Computed values

- Ag₂Au₂Zn (C2/c, #15), (201̄) surface: RPA, on RPBE's structures CO adsorption energy E_ads calculated within the random-phase approximation (RPA) -0.16 eV
- CuZn₂GaTe₄ (I4̄2m, #121), (001) surface, sites: 1: RPA, on RPBE's structures CO adsorption energy E_ads calculated within the random-phase approximation (RPA) -0.06 eV
- ZrPd₆Zn (P4/mmm, #123), (101) surface, sites: 2: RPA, on RPBE's structures CO adsorption energy E_ads calculated within the random-phase approximation (RPA) -1.45 eV
- Pd2BiTe (P-6m2), (10-10) surface: RPA, on RPBE's structures CO adsorption energy E_ads calculated within the random-phase approximation (RPA) -0.57 eV
- stannite-type CuZn₂GaSe₄, (001) surface, sites: 1: RPA, on RPBE's structures CO adsorption energy E_ads calculated within the random-phase approximation (RPA) -0.07 eV
- MgPd₈H₆ (P1̄, #2), (001) surface: RPA, on RPBE's structures CO adsorption energy E_ads calculated within the random-phase approximation (RPA) -0.87 eV
- Sm₂Ir₂Ge (Immm, #71), (112) surface: RPA, on RPBE's structures CO adsorption energy E_ads calculated within the random-phase approximation (RPA) -1.41 eV
- Ho4Ni3Zn (Pmm2), (001) surface: RPA, on RPBE's structures CO adsorption energy E_ads calculated within the random-phase approximation (RPA) -1.56 eV